According to r2SCAN+rVV10, the reaction Cl* + H* → HCl(g) (recombinative desorption) at the two atoms of one dimer (Si-Cl and Si-H) on otherwise H-covered Si(001)-2×1, with one Ge atom in the nearest like top site that isn't bonded to the site (2.36 nm² cell) (remark: this method missed its lab check on barriers; a lower path may exist; no saddle was found) has a barrier height of 3.07 eV.
At the HSE06-D3(BJ)//r2SCAN+rVV10 level, the etch step (*Si)2(*SiCl)SnCl + HCl(g) → (*Si)(*SiCl)SnCl2 + *SiH (HCl breaking the Sn-Si back bond; Sn in place of the reacting Si atom) on Si(100)-(2×1):Cl with one Cl per dimer atom (A_cell = 1.18 nm²) (remark: r2SCAN+rVV10 missed its lab check on barriers; a higher saddle may lie on the way; a lower path may exist) shows an E_a (from the adsorbed state) of 1.71 eV, a transition-state energy relative to the separated reactants of 1.51 eV, a reverse barrier height of 1.21 eV and a ΔE‡_overall (maximum of E_j − E_i with state j after state i) of 1.71 eV.
According to rev-vdW-DF2//r2SCAN+rVV10, the reaction N-H* + PH2(tBu) → N-PH(tBu)* + H2 (PH2(tBu) = (tert-butyl)phosphine) on amorphous Si2N2O (1.7 NH2/nm², 3.4 OH/nm², 3.4 NH/nm²) (in-plane cell area 1.18 nm²) (remark: r2SCAN+rVV10 missed its lab check on barriers; its edge-sharing tetrahedra may be unusually reactive; one patch of a glass that a learned potential made; the slab has a lower form) has an activation barrier relative to the adsorbed state of 2.21 eV and a transition-state energy relative to the separated reactants of 1.73 eV.
At the r2SCAN+rVV10 level, the reaction WF6 → WF5* + F* (opening one of the surface's Si-O bonds) on methylated amorphous SiO2 (a model of SiOCH), with 2.8 Si-CH3 and 1.4 OH per nm² (1.45 nm² cell) (remark: this method missed its lab check on barriers; one patch of a glass that a learned potential made; the slab may have a lower form) shows an activation barrier relative to the adsorbed state of 0.98 eV and a transition-state energy relative to the separated reactants of 0.46 eV.
According to r2SCAN+rVV10, the reaction Si2H6(g) → SiH3* + SiH3* (dissociative adsorption; SiH3 goes to the Si atom and SiH3 to the Sn atom) at the two atoms of one dimer (bare Si and bare Sn) on otherwise H-passivated Si(001)-2×1 surface (in-plane supercell area 2.36 nm²) (remark: this method missed its lab check on barriers; one fragment hasn't reached its own site) has an E_a from the adsorbed state of 0.44 eV, a transition-state energy relative to the separated reactants of -0.10 eV and an overall barrier height, largest energy difference between any state and a later, higher one of 0.44 eV.
According to RPBE//r2SCAN+rVV10, the etch step *ZrF4 + *O + HF(g) + H2O(g) → *ZrF4-F + *O-H + H2O(g) (HF splitting its H-F bond over ZrF4 and O, with H2O as the proton's relay) on fluorinated monoclinic ZrO2(-111), with 18.0 F per nm² (at a site with one Zr that starts bonded to O at 1.97, O at 1.99, O at 2.24, F at 2.02, F at 2.07, F at 2.16 and F at 2.36 Å, 1.33 nm² cell) (remark: not checked against measurements; a barrierless path may exist; a better way to the gas may need less; a higher saddle may lie on the way; no saddle was found; the surface is metastable, as it has a lower form) has an E_a from the start of the path of 1.93 eV.
At the PBE0-D3(BJ) on r2SCAN+rVV10 geometries level, the reaction Si-N + HCl → Si-Cl + H-N of one molecule with one Si-N bond in Si40O40N18C10H14 model of amorphous SiOCN with 11 at.% hydrogen (at the bond with the lowest-energy activated complex found) (remark: barely checked against measurements; the glass is a bond-switching model; probably about 0.2 eV too low, to judge by coupled cluster on molecules; the attacked bond doesn't fully break) shows an activation energy relative to the molecule's lowest-energy state next to the bond of 0.08 eV.
At the r2SCAN+rVV10 level, the reaction EtSH → SEt* + H* (by S-H scission, on the surface's metal atoms; EtSH = ethanethiol) on clean (100) surface of TiN (in-plane cell area 1.16 nm²) (remark: this method missed its lab check on barriers; a structure isn't fully relaxed) shows an activation barrier relative to the adsorbed state of 0.60 eV and a transition-state energy relative to the separated reactants of -0.25 eV.
According to ωB97M-V//r2SCAN+rVV10, the reaction O-H* + TaCl5 → O-TaCl4* + HCl (first ligand exchange) on α-Al2O3(0001), hydroxylated, 15.3 bridging OH groups/nm² (in-plane supercell area 1.37 nm²) (remark: r2SCAN+rVV10 missed its lab check on barriers; a lower path may exist) has an E_a from an intermediate of 0.92 eV, a transition-state energy relative to the separated reactants of -0.78 eV, a backward barrier from an intermediate of 0.73 eV and a ΔE‡_overall, largest rise from any state to a subsequent one, desorption step included of 0.92 eV.
According to r2SCAN+rVV10, the reaction Hacac → acac* + H* (by O-H scission; Hacac = acetylacetone (enol)) on bare Co(0001) (0.84 nm² cell) (remark: this method missed its lab check on barriers) has an activation barrier relative to the adsorbed state of 0.73 eV and a transition-state energy relative to the separated reactants of -0.62 eV.
According to ωB97M-V//r2SCAN+rVV10, the reaction W(CO)6 → WC6O6* (in which the surface's Si-N bond parts) on amorphous Si3N4 with surface densities of 4.3 NH2 and 4.3 NH per nm² (in-plane cell area 1.16 nm²) (remark: r2SCAN+rVV10 missed its lab check on barriers; its edge-sharing tetrahedra may be unusually reactive; one patch of a glass that a learned potential made; the slab has a lower form) has an activation barrier relative to the adsorbed state of 1.43 eV and a transition-state energy relative to the separated reactants of 0.80 eV.
At the RPBE//r2SCAN+rVV10 level, the reaction BuSH → SBu* + H* (by S-H scission; BuSH = butanethiol) on clean (010) surface of orthorhombic NiSi (Pnma, b < a and b < c) (in-plane cell area 1.13 nm²) (remark: r2SCAN+rVV10 missed its lab check on barriers; the slab has a lower form) shows an activation barrier relative to the adsorbed state of 0.05 eV and a transition-state energy relative to the separated reactants of -0.07 eV.
According to RPBE//r2SCAN+rVV10, the reaction SiH2Cl* → SiHCl* + H* (decomposition of an adsorbed fragment; the group's H moves to a surface Si atom that is three or more bonds from its site, and its Si atom bonds to a surface Si atom that is two bonds from its site) at the two atoms of one dimer (Si-SiH2Cl and Si-Cl) on Si(001)-(2×1), otherwise clean, 1 subsurface P atom under the site (in-plane supercell area 2.36 nm²) (remark: r2SCAN+rVV10 missed its lab check on barriers; a bare dimer is flat rather than buckled in some state; a spin crossing wasn't calculated; its electronic state is in doubt) has a barrier height of 0.98 eV and an activation energy of the reverse reaction of 1.06 eV.
According to r2SCAN+rVV10, the reaction OH* + BuSH → SBu* + H2O (BuSH = butanethiol) on (0001) face of 4H-SiC with a single OH on every outermost silicon (in-plane cell area 0.98 nm²) (remark: this method missed its lab check on barriers; a higher saddle may lie on the way; on the hexagonally stacked one of this polytype's two terraces) has an activation barrier relative to the adsorbed state of 3.19 eV and a transition-state energy relative to the separated reactants of 2.66 eV.
According to r2SCAN+rVV10, the etch step *PtCl3 + *Cl → PtCl4(g) (the Pt is an adatom, and takes Cl from the terrace) on Cl-covered Pt(111) (3.7 Cl atoms per nm² on the terrace) (1.07 nm² slab cell) (remark: not checked against measurements; a higher saddle may lie on the way; its electronic state is in doubt) has an activation energy barrier of 0.51 eV and an E_TS − E_products(ads) of 0.42 eV.
According to r2SCAN+rVV10, the reaction Hf(OtBu)4 → C16H35HfO4* + H* (by C-H scission; Hf(OtBu)4 = tetrakis(tert-butoxo)hafnium) on bare Ru(0001) (1.57 nm² cell) (remark: this method missed its lab check on barriers) has an activation barrier relative to the adsorbed state of 0.58 eV and a transition-state energy relative to the separated reactants of -2.32 eV.
At the rev-vdW-DF2//r2SCAN+rVV10 level, the reaction C2H5O* → C2H4 + O* + H* at a full inhibitor layer of ethanol (bound by EtOH + OH* → C2H5O* + H2O; 4.7 per nm²) on amorphous Ta2O5 with 4.7 OH per nm² (1.27 nm² cell) (remark: r2SCAN+rVV10 missed its lab check on layers' densities and losses; one patch of a glass that a learned potential made; the slab has a lower form) shows an activation energy E_a of 1.97 eV, a reaction energy ΔE, products in the adsorbed state of 1.42 eV, a reaction energy to the separated products of 1.71 eV and an energy required to desorb the gaseous product of 0.29 eV.
According to r2SCAN+rVV10, the reaction O-H* + O-Hf(NEtMe)3* → (O)2Hf(NEtMe)2* + HNEtMe (later ligand exchange; following O-H* + Hf(NEtMe)4 → O-Hf(NEtMe)3* + HNEtMe; the grafted Hf is bonded to two O of the surface) on amorphous InGaZnO4 with 6.9 OH per nm² (1.16 nm² cell) (remark: this method missed its lab check on barriers; a higher saddle may lie on the way; may be largely strain; one patch of a glass that a learned potential made) has an activation barrier relative to the start of the reaction pathway of 0.31 eV and a barrier for the back reaction of the adsorbed products of 0.31 eV.
According to rev-vdW-DF2//r2SCAN+rVV10, the reaction iPrOH → OiPr* + H* (by O-H scission; iPrOH = isopropanol) on Cu(111) (clean surface) (in-plane cell area 0.88 nm²) (remark: r2SCAN+rVV10 missed its lab check on barriers) has an activation barrier relative to the adsorbed state of 1.11 eV and a transition-state energy relative to the separated reactants of 0.59 eV.
At the RPBE//r2SCAN+rVV10 level, the etch step CH3Cl(g) → CH3 (on 1 O) + Cl (on 1 Hf) (CH3Cl breaking its C-Cl bond) on clean amorphous HfO2 surface (1.19 nm² slab cell) (remark: not checked against measurements; one patch of a glass that a learned potential made) shows an E_a from the adsorbed state of 1.54 eV, a transition-state energy relative to the separated reactants of 1.23 eV and an activation energy of the reverse reaction of 1.86 eV.
According to HSE06-D3(BJ)//r2SCAN+rVV10, the reaction SiH3* + H* → SiH4(g) (recombinative desorption) at an adatom and the nearest rest atom (N-SiH3 and Ga-H) on GaN(0001)-(2×2) with N_ad atoms on an otherwise H-covered surface (in-plane supercell area 1.05 nm²) (remark: r2SCAN+rVV10 missed its lab check on barriers) has a barrier height of 3.09 eV, a barrier for the back reaction of the adsorbed products of 0.00 eV and a ΔE‡_overall, largest rise from any state to a subsequent one, desorption step included of 3.70 eV.
According to rev-vdW-DF2 on r2SCAN+rVV10 geometries, the reaction Si-H + NH3 → Si-NH2 + H2 of one molecule with one Si-H bond in hydrogenated amorphous silicon carbide (SiC:H) with 42% H (modelled as Si40C44H60) (at one 1.5 Å bond picked for a low product, with the attacked Si bonded to 1 H and 3 C, and the leaving H to 1 Si) (remark: barely checked against measurements; the glass is a bond-switching model; other bonds change too; probably about 0.2 eV too low, to judge by coupled cluster on molecules; includes the molecule's move from another atom, where it may react more easily) has an activation energy relative to the molecule's lowest-energy state next to the bond of 1.14 eV.
At the optB88-vdW//r2SCAN+rVV10 level, the reaction C4H12NOSi* + H2 → C4H13NOSi + H* at a full inhibitor layer of bis(dimethylamino)dimethylsilane (bound by SiMe2(NMe2)2 + H* → SiC4H12N* + C2H7N; 1.4 per nm²) on Cu native-oxide surrogate, Cu2O(100) with 5.6 bridging OH per square nanometer (in-plane cell area 1.43 nm²) (remark: r2SCAN+rVV10 missed its lab check on layers' densities and losses) shows an activation barrier relative to the adsorbed state of 0.99 eV, a transition-state energy relative to the separated reactants of 0.94 eV, an adsorbed-product state energy with respect to the isolated reactants of 0.81 eV, an overall reaction energy, separated reactants to separated products of 1.11 eV and an energy required to desorb the gaseous product of 0.30 eV.
According to r2SCAN+rVV10, the reaction MoCl5 → MoCl4* + Cl* at a full inhibitor layer of methanethiol (bound by MeSH → CH3S* + ½ H2; 7.8 per nm²) on Mo(110) (clean surface) (in-plane cell area 1.54 nm²) (remark: not checked against measurements; an unconfirmed saddle; the adsorbed precursor is ionized, so this holds only at about one per cell) has an activation barrier relative to the adsorbed state of 1.29 eV.
At the optB88-vdW//r2SCAN+rVV10 level, the reaction O-H* + hexyne → O-(hexyne·H)* (hexyne = 3-hexyne) on wurtzite-structure (B4) CoO(0001) with 5.7 bridging OH per nm², standing in for the native oxide of cobalt (in-plane cell area 1.40 nm²) (remark: r2SCAN+rVV10 missed its lab check on barriers; a lower path may exist; this method nearly closes the oxide's gap) shows an activation barrier relative to the adsorbed state of 0.45 eV and a transition-state energy relative to the separated reactants of -0.30 eV.
At the PBE0-D3(BJ) on r2SCAN+rVV10 geometries level, the reaction In-O + H2O → In-OH + H-O of one molecule with one In-O bond in non-crystalline In2O3 (one representative scissile bond (2.23 Å), attacked In centre bound to 6 O, leaving-group O bound to 4 In at 101°, 103° and 114° to the scissile bond) (remark: barely checked against measurements; a learned potential made the glass; other bonds change too; probably about 0.2 eV too low, to judge by coupled cluster on molecules; the search is unsure in glasses with a metal; includes the molecule's move from another atom, where it may react more easily) shows an activation energy relative to the molecule's lowest-energy state next to the bond of 1.20 eV.
At the rev-vdW-DF2//r2SCAN+rVV10 level, the reaction BH3(g) → BH2* + H* (dissociative adsorption) at the two atoms of one dimer (bare Si and bare Si) on bare Si0.25Ge0.75(001)-2×1 surface (in-plane supercell area 2.51 nm²) (remark: r2SCAN+rVV10 missed its lab check on barriers; one random arrangement of the alloy) shows an E_a from the adsorbed state of 0.09 eV, a transition-state energy relative to the separated reactants of -1.80 eV and an activation energy of the reverse reaction of 0.03 eV.
At the rev-vdW-DF2//r2SCAN+rVV10 level, the reaction C (adatom) + Si (top layer) → C (top layer) + Si (adatom) (an adatom's exchange into the top layer) on clean Si0.5Ge0.5(001)-(2×1) surface, pseudomorphically strained to Si (−2.0% strain) (in-plane supercell area 2.36 nm²) (remark: not checked against measurements; one random arrangement of the alloy) shows a barrier height of 0.94 eV and an activation energy of the reverse reaction of 1.33 eV.
At the r2SCAN on r2SCAN+rVV10 geometries level, the reaction Ge-O + H2O → Ge-OH + H-O of one molecule with one Ge-O bond in non-crystalline GeO2 (3-bond average, typical sites) (remark: barely checked against measurements; a learned potential made the glass; probably about 0.2 eV too low, to judge by coupled cluster on molecules; at some sites the attacked bond doesn't fully break; at some sites it includes the molecule's move from another atom, where it may react more easily) shows an activation energy relative to the molecule's lowest-energy state next to the bond of 1.38 eV.
At the HSE06-D3(BJ)//r2SCAN+rVV10 level, the reaction SiH3CH3(g) → SiH2CH3* + H* (dissociative adsorption) at the two atoms of one dimer (bare Si and bare Si) on clean 2×1-reconstructed Si(001) surface with one Ga impurity just beneath the reaction site (in-plane supercell area 2.36 nm²) (remark: r2SCAN+rVV10 missed its lab check on barriers) shows an E_a from the adsorbed state of 0.39 eV, a transition-state energy relative to the separated reactants of -0.34 eV, an activation energy of the reverse reaction of 2.06 eV and an overall barrier height, largest energy difference between any state and a later, higher one of 0.39 eV.